Computed values

* PtAu2F8 (P-1): r²SCAN+rVV10 Vzz at the Au nucleus -36.5 ×10²¹ V/m², EFG asymmetry parameter η at the Au site 0.15, magnitude of e²qQ/h at the Au site 483 MHz, highest Au NQR frequency 243 MHz